ordered Hf0.5Ti0.5Si (Pmn21, #31) by DFT (PBE) → formation energy -0.83 eV per atom
ferroelectric LiNbO3 (R3c, #161) by RPBE (remark: doubtful: it includes the strain energy of another functional's geometry) → formation energy -2.31 eV per atom; vs experiment: formation enthalpy = -1338 kJ/mol
Li4BaN2 (I41/amd, #141) by DFT (PBEsol) → formation energy -0.46 eV per atom
ordered GaSb0.75P0.25 (P-43m, #215) by PET-OMat-S (machine-learned potential) → formation energy -0.17 eV per atom
ordered TiSn0.5Si0.5O4 (I-4m2, #119) by SevenNet-0 (machine-learned potential) → formation energy -2.37 eV per atom
Fe6AlAsN2 (I-42m) by DFT (PBEsol) (remark: doubtful: it includes the strain energy of another functional's geometry) → formation energy -0.31 eV per atom
Ge2PBr (Pmn21, #31) by DFT-LDA (remark: doubtful: it includes the strain energy of another functional's geometry) → formation energy -0.29 eV per atom
ZrWSi (P-62m, #189) by LAK (remark: doubtful: it includes the strain energy of another functional's geometry) → formation energy -0.48 eV per atom
ordered Zr0.5Ti0.5AlSb (F222, #22) by rev-vdW-DF2 → formation energy -0.34 eV per atom
ordered SrZr0.5Ti0.5O3 (P4/mmm, #123) by rSCAN (remark: doubtful: it includes the strain energy of another functional's geometry) → formation energy -3.53 eV per atom
Ni2B (I4/mcm, #140) by r2SCAN meta-GGA → formation energy -0.29 eV per atom; vs experiment: formation enthalpy = -63.8 kJ/mol, or -0.22 eV/atom (tetragonal, 298 K)
TiWN (P3m1, #156) by DFT (PBE) → formation energy -0.77 eV per atom
FeW3 (Fm-3m, #225) by DFT (PBEsol) → formation energy 0.16 eV per atom
La4N3HF2 (Pm, #6) by DFT (PBEsol) → formation energy -2.05 eV per atom
TiNbB2 (Pmn21, #31) by PET-MAD-S 1.6 (machine-learned potential) → formation energy -0.92 eV per atom
ordered In0.5Ga0.5P0.25Sb0.5As0.25 (P1, #1) by DFT (PBE) → formation energy -0.20 eV per atom